{"compound": "ordered Hf0.5Zr0.5O2", "space_group": "P2_1, No. 4", "system": "lithium at the hafnium position, an ordered alloy", "method": "hybrid DFT (HSE06)", "remark": "the host's gap may be too narrow", "charge-state transition level (−/3−) referenced to the VBM [eV]": 1.72, "charge-state transition level (−/3−) under the CBM [eV]": 4.01}
{"compound": "4H-SiC", "space_group": "P63mc", "system": "N on C's site next to O on C's site, on the hexagonal site of C and the hexagonal site of C, net spin 0 μB at charge +3 and 1 μB at charge +2", "method": "DD-r²SCAN", "remark": "the pair isn't bound at some charges", "charge-state transition level (3+/2+) referenced to the VBM [eV]": 1.73, "charge-state transition level (3+/2+) under the CBM [eV]": 1.77}